Computed values

amorphous Ga-Zn oxide (Ga:Zn = 1:1), H atom (neighbours Zn at 1.72 Å (which has 5 O), Zn at 1.81 Å (4 O); nearest O at 2.49 and 2.53 Å) with the most spin in its sphere at interstitial H (charge 0; as H on metal; nearest metals Zn at 1.7 Å, Zn at 1.8 Å, Ga at 3.2 Å, Ga at 3.3 Å and Ga at 3.3 Å); DFT (r2SCAN) (remark: a learned potential made the glass; the structure isn't a minimum in HSE06; this form is never the stable one in HSE06); isotropic ¹H hyperfine coupling 719 MHz; principal ¹H hyperfine value (smallest in size) 716 MHz; principal ¹H hyperfine value (middle in size) 718 MHz; principal ¹H hyperfine value (largest in size) 723 MHz
amorphous InGaZnO_x (In/Ga/Zn molar ratio 1/2/1), H atom (neighbours Ga at 1.59 Å (which has 3 O), In at 1.97 Å (5 O); nearest O at 2.64 and 2.69 Å) at an O vacancy holding one H (charge 0; as H on metal; the missing O was bonded to 1 In and 2 Ga; nearest metals Ga at 1.9 Å, In at 2.1 Å, Ga at 2.6 Å, Zn at 2.7 Å and In at 3.3 Å); LAK on r²SCAN geometries (remark: not checked against measurements; a learned potential made the glass; this form is never the stable one in HSE06); isotropic ¹H hyperfine coupling 9.9 MHz; principal ¹H hyperfine value (smallest in size) 7.2 MHz; principal ¹H hyperfine value (middle in size) 8.3 MHz; principal ¹H hyperfine value (largest in size) 14.0 MHz
low-density amorphous InGaZnO4 (5.53 g/cm³), H atom (neighbours Ga at 1.66 Å (which has 3 O), Zn at 1.75 Å (3 O); nearest O at 2.65 and 2.68 Å) at an O vacancy holding one H (charge 0; as H on metal; the missing O was bonded to 1 In, 1 Ga and 2 Zn; nearest metals Ga at 1.9 Å, Zn at 2.0 Å, In at 2.2 Å, Zn at 2.7 Å and Ga at 3.5 Å); LAK on r²SCAN geometries (remark: not checked against measurements; a learned potential made the glass; it may ionize in a larger cell; this form is never the stable one in HSE06); isotropic ¹H hyperfine coupling 33.1 MHz; principal ¹H hyperfine value (smallest in size) 28.1 MHz; principal ¹H hyperfine value (middle in size) 28.9 MHz; principal ¹H hyperfine value (largest in size) 42.4 MHz
amorphous InGaZnO_x (In/Ga/Zn molar ratio 1/1/2), H atom (neighbours Zn at 1.67 Å (which has 3 O), Zn at 1.68 Å (4 O); nearest O at 2.91 and 2.95 Å) at an O vacancy holding one H (charge 0; as H on metal; the missing O was bonded to 1 In and 2 Zn; nearest metals Zn at 1.8 Å, Zn at 2.2 Å, Zn at 2.8 Å, In at 3.0 Å and Zn at 3.3 Å); LAK on r²SCAN geometries (remark: not checked against measurements; a learned potential made the glass; it may ionize in a larger cell; this form is never the stable one in HSE06); isotropic ¹H hyperfine coupling 32.8 MHz; principal ¹H hyperfine value (smallest in size) 30.7 MHz; principal ¹H hyperfine value (middle in size) 31.0 MHz; principal ¹H hyperfine value (largest in size) 36.8 MHz
amorphous Ga-Zn oxide (Ga:Zn = 5:1), H atom (neighbours Zn at 1.93 Å (which has 4 O), Ga at 2.16 Å (4 O); nearest O at 2.29 and 2.40 Å) with the most spin in its sphere at interstitial H (charge 0; as H on metal; nearest metals Zn at 1.9 Å, Ga at 2.2 Å, Ga at 2.8 Å, Ga at 2.9 Å and Ga at 3.0 Å); DFT (r2SCAN) (remark: a learned potential made the glass; this form is never the stable one in HSE06); isotropic ¹H hyperfine coupling 1174 MHz; principal ¹H hyperfine value (smallest in size) 1170 MHz; principal ¹H hyperfine value (middle in size) 1174 MHz; principal ¹H hyperfine value (largest in size) 1180 MHz
amorphous indium gallium oxide with an atomic In:Ga ratio of 1:2, H atom (neighbours In at 2.05 Å (which has 6 O), In at 2.19 Å (5 O); nearest O at 1.81 and 2.40 Å) at an O vacancy holding two H (charge +1; as two H on metals; the missing O was bonded to 1 In and 2 Ga; nearest metals Ga at 1.8 Å, In at 2.4 Å, In at 3.1 Å, Ga at 3.3 Å and Ga at 3.4 Å); LAK on r²SCAN geometries (remark: a learned potential made the glass; this form is never the stable one in HSE06); isotropic ¹H hyperfine coupling 802 MHz; principal ¹H hyperfine value (smallest in size) 796 MHz; principal ¹H hyperfine value (middle in size) 802 MHz; principal ¹H hyperfine value (largest in size) 808 MHz
amorphous InGaZnO_x (In/Ga/Zn molar ratio 3/1/2), H atom (neighbours In at 2.40 Å (which has 5 O); nearest O at 2.40 and 2.58 Å) with the most spin in its sphere at interstitial H (charge 0; as H on metal; nearest metals In at 2.4 Å, Zn at 2.7 Å, Zn at 2.8 Å, Zn at 3.0 Å and In at 3.1 Å); DFT (r2SCAN) (remark: a learned potential made the glass; the structure isn't a minimum in HSE06; this form is never the stable one in HSE06); isotropic ¹H hyperfine coupling 1289 MHz; principal ¹H hyperfine value (smallest in size) 1286 MHz; principal ¹H hyperfine value (middle in size) 1290 MHz; principal ¹H hyperfine value (largest in size) 1291 MHz
amorphous indium zinc oxide with an atomic In:Zn ratio of 5:1, H atom (neighbours Zn at 1.82 Å (which has 4 O), In at 2.11 Å (5 O), In at 2.16 Å (5 O), In at 2.38 Å (4 O); nearest O at 2.50 and 2.54 Å) at an O vacancy holding one H (charge 0; as H on metal; the missing O was bonded to 3 In and 1 Zn; nearest metals Zn at 2.1 Å, In at 2.1 Å, In at 2.2 Å, In at 2.4 Å and In at 3.4 Å); HSE06 on r²SCAN geometries (remark: not checked against measurements; a learned potential made the glass; it may ionize in a larger cell; this form is never the stable one in HSE06); isotropic ¹H hyperfine coupling 21.3 MHz; principal ¹H hyperfine value (smallest in size) 19.8 MHz; principal ¹H hyperfine value (middle in size) 20.3 MHz; principal ¹H hyperfine value (largest in size) 23.9 MHz
amorphous gallium zinc oxide with an atomic Ga:Zn ratio of 1:2, H atom (neighbours Zn at 1.73 Å (which has 4 O), Zn at 1.92 Å (4 O); nearest O at 2.49 and 2.51 Å) with the most spin in its sphere at interstitial H (charge 0; as H on metal; nearest metals Zn at 1.7 Å, Zn at 1.9 Å, Zn at 2.9 Å, Zn at 3.0 Å and Ga at 3.1 Å); DFT (r2SCAN) (remark: a learned potential made the glass; this form is never the stable one in HSE06); isotropic ¹H hyperfine coupling 669 MHz; principal ¹H hyperfine value (smallest in size) 668 MHz; principal ¹H hyperfine value (middle in size) 669 MHz; principal ¹H hyperfine value (largest in size) 670 MHz
amorphous In-Zn oxide (In:Zn = 1:5), H atom (neighbours Zn at 1.67 Å (which has 4 O), Zn at 1.74 Å (3 O); nearest O at 2.39 and 2.40 Å) with the most spin in its sphere at interstitial H (charge 0; as H on metal; nearest metals Zn at 1.7 Å, Zn at 1.7 Å, Zn at 2.4 Å, Zn at 2.5 Å and Zn at 2.9 Å); LAK on r²SCAN geometries (remark: a learned potential made the glass; the structure isn't a minimum in HSE06; this form is never the stable one in HSE06); isotropic ¹H hyperfine coupling 618 MHz; principal ¹H hyperfine value (smallest in size) 617 MHz; principal ¹H hyperfine value (middle in size) 618 MHz; principal ¹H hyperfine value (largest in size) 619 MHz
amorphous InGaZnO_x (In/Ga/Zn molar ratio 1/1/4), H atom (neighbours Zn at 1.72 Å (which has 3 O), Zn at 1.76 Å (4 O); nearest O at 2.41 and 2.44 Å) at interstitial H (charge 0; as H on metal; nearest metals Zn at 1.7 Å, Zn at 1.8 Å, Ga at 3.1 Å, Ga at 3.2 Å and Zn at 3.7 Å); LAK on r²SCAN geometries (remark: a learned potential made the glass; the structure isn't a minimum in HSE06; this form is never the stable one in HSE06); isotropic ¹H hyperfine coupling 617 MHz; principal ¹H hyperfine value (smallest in size) 615 MHz; principal ¹H hyperfine value (middle in size) 616 MHz; principal ¹H hyperfine value (largest in size) 620 MHz
amorphous InGaZnO_x (In/Ga/Zn molar ratio 1/3/6), H atom (neighbours Zn at 1.66 Å (which has 3 O), Zn at 1.73 Å (3 O); nearest O at 2.52 and 2.53 Å) at interstitial H (charge 0; as H on metal; nearest metals Zn at 1.7 Å, Zn at 1.7 Å, Zn at 2.8 Å, Zn at 3.0 Å and Zn at 3.1 Å); DFT (r2SCAN) (remark: a learned potential made the glass; the structure isn't a minimum in HSE06; this form is never the stable one in HSE06); isotropic ¹H hyperfine coupling 431 MHz; principal ¹H hyperfine value (smallest in size) 430 MHz; principal ¹H hyperfine value (middle in size) 431 MHz; principal ¹H hyperfine value (largest in size) 432 MHz
amorphous In-Ga-Zn oxide (In:Ga:Zn = 3:1:1), H atom (neighbours In at 1.79 Å (which has 4 O), In at 2.29 Å (3 O); nearest O at 2.71 and 2.71 Å) at an O vacancy holding one H (charge 0; as H on metal; the missing O was bonded to 4 In; nearest metals In at 2.1 Å, In at 2.1 Å, In at 2.6 Å, In at 2.6 Å and In at 2.9 Å); LAK on r²SCAN geometries (remark: not checked against measurements; a learned potential made the glass; it may ionize in a larger cell; this form is never the stable one in HSE06); isotropic ¹H hyperfine coupling 22.8 MHz; principal ¹H hyperfine value (smallest in size) 17.6 MHz; principal ¹H hyperfine value (middle in size) 18.2 MHz; principal ¹H hyperfine value (largest in size) 32.6 MHz
Ga2O3 with an amorphous structure, H atom (neighbours Ga at 1.61 Å (which has 3 O), Ga at 2.16 Å (3 O); nearest O at 2.60 and 2.69 Å) at an O vacancy holding one H (charge 0; as H on metal; the missing O was bonded to 3 Ga; nearest metals Ga at 1.8 Å, Ga at 1.9 Å, Ga at 2.1 Å, Ga at 3.1 Å and Ga at 3.3 Å); DFT (r2SCAN) (remark: not checked against measurements; a learned potential made the glass; this form is never the stable one in HSE06); isotropic ¹H hyperfine coupling 111 MHz; principal ¹H hyperfine value (smallest in size) 98.0 MHz; principal ¹H hyperfine value (middle in size) 100 MHz; principal ¹H hyperfine value (largest in size) 133 MHz
amorphous In-Ga-Zn oxide (In:Ga:Zn = 1:3:2), H atom (neighbours Zn at 1.80 Å (which has 3 O); nearest O at 2.08 and 2.75 Å) with the most spin in its sphere at an O vacancy holding two H (charge +1; as two H on metals; the missing O was bonded to 1 In, 1 Ga and 2 Zn; nearest metals Ga at 1.7 Å, Zn at 1.9 Å, Zn at 2.3 Å, In at 2.8 Å and Zn at 3.5 Å); HSE06 on r²SCAN geometries (remark: a learned potential made the glass; this form is never the stable one in HSE06); isotropic ¹H hyperfine coupling 1113 MHz; principal ¹H hyperfine value (smallest in size) 1108 MHz; principal ¹H hyperfine value (middle in size) 1114 MHz; principal ¹H hyperfine value (largest in size) 1119 MHz
amorphous Ga-Zn oxide (Ga:Zn = 2:1), H atom (neighbours Ga at 1.68 Å (which has 4 O), Ga at 1.68 Å (4 O); nearest O at 2.39 and 2.55 Å) at an O vacancy holding one H (charge 0; as H on metal; the missing O was bonded to 3 Ga; nearest metals Ga at 1.5 Å, Ga at 2.0 Å, Ga at 2.7 Å, Zn at 2.8 Å and Zn at 3.4 Å); HSE06 on r²SCAN geometries (remark: not checked against measurements; a learned potential made the glass; this form is never the stable one in HSE06); isotropic ¹H hyperfine coupling 5.8 MHz; principal ¹H hyperfine value (smallest in size) 4.3 MHz; principal ¹H hyperfine value (middle in size) 4.9 MHz; principal ¹H hyperfine value (largest in size) 8.3 MHz
amorphous Ga-Zn oxide (Ga:Zn = 1:5), H atom (neighbours Ga at 1.70 Å (which has 3 O), Ga at 1.73 Å (3 O); nearest O at 2.65 and 2.68 Å) at an O vacancy holding one H (charge 0; as H on metal; the missing O was bonded to 2 Ga and 1 Zn; nearest metals Ga at 1.9 Å, Ga at 2.0 Å, Ga at 2.5 Å, Zn at 2.5 Å and Zn at 3.1 Å); LAK on r²SCAN geometries (remark: not checked against measurements; a learned potential made the glass; this form is never the stable one in HSE06); isotropic ¹H hyperfine coupling 23.8 MHz; principal ¹H hyperfine value (smallest in size) 20.5 MHz; principal ¹H hyperfine value (middle in size) 21.6 MHz; principal ¹H hyperfine value (largest in size) 29.3 MHz
amorphous InGaZnO_x (In/Ga/Zn molar ratio 4/1/1), H that isn't a hydroxyl's at an O vacancy holding one H (charge 0; with one electron trapped on metals); HSE06 on r²SCAN geometries (remark: not checked against measurements; a learned potential made the glass; such forms are almost never the stable ones; most sites may ionize in a larger cell; some sites aren't minima in HSE06; some sites ionize in HSE06); isotropic ¹H hyperfine coupling (mean over 7 sites) 30 MHz; isotropic ¹H hyperfine coupling (lowest of 7 sites) 6 MHz; isotropic ¹H hyperfine coupling (highest of 7 sites) 85 MHz; scatter (1σ) of the isotropic ¹H hyperfine coupling (over 7 sites) 28 MHz